Calculated properties

| Formula | Case | Theory | Unit-cell parameter a [Å] | b-axis length [Å] | Mean nearest-neighbor separation [Å] | Thickness t measured between outermost atomic centres [Å] |
|---|---|---|---|---|---|---|
| PbSnTe2 | (110)-oriented film, about 10 Å thick ({100} on the underlying cubic axes) | DFT-PBEsol | 6.356 | 6.359 | 3.088 | 6.343 |